monoclinic Cu2ZnSiS4 (Pc, No. 7), antisite Cu on the Zn sublattice
functional: r2SCAN with HSE06 band edges
remark: further charges may be stable
no. of unpaired e⁻ (charge 0): 1
no. of unpaired e⁻ (charge -1): 0.00

monoclinic Pb3GeO5 (P2_1, No. 4), vanadium at the Ge position
functional: r2SCAN with HSE06 band edges
remark: further charges may be stable
no. of unpaired e⁻ (charge +1): 0.00
no. of unpaired e⁻ (charge 0): 1